Calculated properties

According to transition-state theory on rev-vdW-DF2//r2SCAN+rVV10, H2O adsorbed on a full inhibitor layer of (dimethylamino)dimethyl(octyl)silane (bound by SiMe2(nOct)(NMe2) → SiC12H28N* + ½ H2; 1.3 per nm²) on clean Cu(111) surface (surface cell area 1.48 nm², p = 10 Pa) (remark: r2SCAN+rVV10 missed its lab check on layers' densities and losses) has a log10(equilibrium coverage) of the molecularly adsorbed species at 250 °C, as a fraction of sites and with reactions neglected of -7.8.
According to optB88-vdW//r2SCAN+rVV10, the reaction HfCp(NMe2)3 → C11H22HfN3* + H* (by C-H scission; HfCp(NMe2)3 = (cyclopentadienyl)tris(dimethylamido)hafnium) at a full inhibitor layer of (dimethylamino)dimethyl(octyl)silane (bound by SiMe2(nOct)(NMe2) → SiC11H26N* + CH3*; 1.3 per nm²), less one molecule per cell, on clean W(110) surface (1.48 nm² of surface per supercell) (remark: not checked against measurements; the inhibitors move aside, over an unknown barrier) has an apparent barrier (transition state vs. separated reactants) of -1.14 eV, a surface reaction barrier starting from the adsorbed state of 0.75 eV, a ΔE‡ shift of the TS level by the inhibitor (inhibited − uninhibited, best site on each) of 1.38 eV and a reaction energy from the separated reactants to the adsorbed products of -2.28 eV.
At the transition-state theory on r2SCAN+rVV10 level, the reaction SiMe3(NEt2) → SiMe3* + NEt2* (with one of the surface's OH pulled off it and onto the Si, so that the unit has no bond to the surface; SiMe3(NEt2) = (diethylamino)trimethylsilane) on amorphous HfO2 with 6.7 OH/nm² (surface cell area 1.19 nm², p = 10 Pa) (remark: this method missed its lab check on sticking probabilities; one patch of a glass that a learned potential made; with estimated vibrations) shows a log10(A / s⁻¹) for the reaction from the adsorbed state at 250 °C of 11.0 and a log10 k_fwd (k_fwd in s⁻¹, adsorbed reactant) at 250 °C of -4.7.
According to RPBE//r2SCAN+rVV10, the reaction Hf(OtBu)4 → Hf(OtBu)3* + OtBu* (Hf(OtBu)4 = tetrakis(tert-butoxo)hafnium) on bare TiN(100) (1.78 nm² cell) (remark: r2SCAN+rVV10 missed its lab check on barriers; crowded by its periodic images) has a surface reaction barrier starting from the adsorbed state of 1.18 eV and an apparent barrier (transition state vs. separated reactants) of 2.93 eV.
According to RPBE//r2SCAN+rVV10, the reaction Ru(EtCp)2 → C14H17Ru* + H* (by C-H scission, with the H going to the surface's N; Ru(EtCp)2 = bis(ethylcyclopentadienyl)ruthenium) on pristine cubic TaN(100), distorted (1.54 nm² of surface per supercell) (remark: r2SCAN+rVV10 missed its lab check on barriers; a structure isn't fully relaxed; its electronic state is in doubt; the ideal slab's distortion is peculiar to this cell) has a surface reaction barrier starting from the adsorbed state of 1.96 eV and an apparent barrier (transition state vs. separated reactants) of 2.52 eV.
At the transition-state theory on r2SCAN+rVV10 level, the reaction N-H* + Ru(EtCp)2 → N-Ru(EtCp)* + EtCpH (Ru(EtCp)2 = bis(ethylcyclopentadienyl)ruthenium) at a full inhibitor layer of octylphosphonic acid (bound by OctPO3H2 + NH2* → PC8H18O3* + NH3; 4.3 per nm²) on amorphous Si3N4 with 4.3 NH2 and 4.3 NH per 100 Å² of surface (surface cell area 1.16 nm², p = 10 Pa) (remark: not checked against measurements; from a constrained structure, not a true saddle; its edge-sharing tetrahedra may be unusually reactive; one patch of a glass that a learned potential made; other bonds change too; the slab has a lower form; with estimated vibrations) shows a log10(A / s⁻¹) for the reaction from the adsorbed state at 250 °C of 12.9 and a log10 k_fwd (k_fwd in s⁻¹, adsorbed reactant) at 250 °C of -63.6.
According to r2SCAN+rVV10, the reaction CoCp2 → C10H9Co* + H* (by C-H scission; CoCp2 = bis(cyclopentadienyl)cobalt) at a full inhibitor layer of acetylacetone (enol) (bound by Hacac → C5H7O2* + ½ H2; 2.5 per nm²), less one molecule per cell, on clean Ru(0001) surface (1.57 nm² of surface per supercell) has a Bader net atomic charge of the reacting Ru at the saddle point of 0.10 e, a Bader net atomic charge of the reacting C at the saddle point of -0.17 e and a Bader net atomic charge of the reacting H at the saddle point of -0.01 e.
According to HSE06-D3(BJ)//r2SCAN+rVV10, the reaction O-[C3H9Si]* + MoCl5 → O-MoCl4* + [C3H9Si]Cl at a full inhibitor layer of (dimethylamino)trimethylsilane (bound by SiMe3(NMe2) + H* → SiC3H9* + C2H7N; 2.5 per nm²), less one molecule per cell, on OH-terminated α-cristobalite SiO2(101) (single silanols, 4.9 OH/nm²) (1.63 nm² of surface per supercell) (remark: not checked against measurements; an unconfirmed saddle) has an apparent barrier (transition state vs. separated reactants) of 1.94 eV and a surface reaction barrier starting from the adsorbed state of 2.86 eV.
According to transition-state theory on optB88-vdW//r2SCAN+rVV10, the reaction HfCp2Me2 → C12H15Hf* + H* (by C-H scission; HfCp2Me2 = bis(cyclopentadienyl)dimethylhafnium) on clean Mo(110) surface (surface cell area 1.12 nm², p = 10 Pa) (remark: r2SCAN+rVV10 missed its lab check on sticking probabilities; a lower path may exist; other bonds change too; the adsorbed molecule has a nearly broken bond; the saddle may be that of another motion; with estimated vibrations) has a log10 k_fwd (k_fwd in s⁻¹, adsorbed reactant) at 250 °C of 5.0.
According to transition-state theory on r2SCAN+rVV10, HfCl4 adsorbed on a full inhibitor layer of (dimethylamino)trimethylsilane (bound by SiMe3(NMe2) → SiC5H14N* + ½ H2; 2.0 per nm²) on clean Rh(111) surface (surface cell area 0.99 nm², p = 10 Pa) (remark: not checked against measurements; it binds more strongly between the inhibitors; r2SCAN+rVV10's magnetism here may be an artefact; with estimated vibrations) has a log10(equilibrium coverage) of the molecularly adsorbed species at 250 °C, as a fraction of sites and with reactions neglected of -6.5.
According to transition-state theory on rev-vdW-DF2//r2SCAN+rVV10, the reaction Ru(EtCp)(NC4H4) → C11H12NRu* + H* (by C-H scission; Ru(EtCp)(NC4H4) = (ethylcyclopentadienyl)(pyrrolyl)ruthenium) on bare Co(0001) (0.84 nm² cell, gas at 10 Pa) (remark: this method missed its lab check on sticking probabilities; a higher saddle may lie on the way; crowded by its periodic images; the adsorbed molecule has a nearly broken bond) has an Arrhenius activation energy for reaction from the adsorbed state (250 °C) of 1.14 eV and a log10 k_fwd (k_fwd in s⁻¹, adsorbed reactant) at 250 °C of 1.9.
At the transition-state theory on optB88-vdW//r2SCAN+rVV10 level, trimethylindium adsorbed on a full inhibitor layer of aniline (bound by aniline + OH* → C6H6N* + H2O; 4.5 per nm²) on amorphous Al2O3 with 7.2 OH per nm² (1.11 nm² cell, gas at 10 Pa) (remark: not checked against measurements; one patch of a glass that a learned potential made; the slab has a lower form; with estimated vibrations) shows a log10(equilibrium coverage) of the molecularly adsorbed species at 250 °C, as a fraction of sites and with reactions neglected of -7.8.